First-principles data

According to PBE+D3(BJ), 3R-calcium disilicide (R-3m, no. 166) (remark: doubtful: the average over energy may be far from the value at the Fermi level itself, and can even change the other way) has a density of states within about 0.4 eV of the Fermi energy of 0.213 states/eV per atom.

According to DFT (PBE), a neutral Mo-on-Ru antisite in MoRu (P-6m2) (36-atom cell) has a density of states within about 0.4 eV of the Fermi energy of 0.993 states/eV per atom.

According to DFT (PBE), a V_Co^× center in Co-Fe compound CoFe (R-3m, no. 166) (32 atoms per supercell) has a density of states within about 0.4 eV of the Fermi energy of 1.157 states/eV per atom, a spin polarization near E_F of -48.68 %, a total spin moment m_s of the cell of 66 Bohr magnetons and a maximum spin magnetic moment on a single atom of 2.603 Bohr magnetons.

At the r2SCAN meta-GGA level, a Ti_i^× center in titanium molybdenum nitride Ti3MoN2 (Imm2, no. 44) (-3% biaxial strain in the (001) plane ({001} in the parent tetragonal cell), 30-atom supercell) shows a density of states within about 0.4 eV of the Fermi energy of 0.508 states/eV per atom.